Simulation summary

the reaction HCOOH* → HCOO* + H* on Rh(111) precovered with 1.3 hfac per nm², 1.57 nm² cell, hfac: hexafluoroacetylacetonate by rev-vdW-DF2 → O-H distance in the transition state (breaking bond) 1.40 Å, magnitude of the transition state's imaginary frequency (rigid slab) 874 cm-1, net Bader charge on the adsorbate in the transition state -0.23 e, zero-point correction to the forward barrier -0.20 eV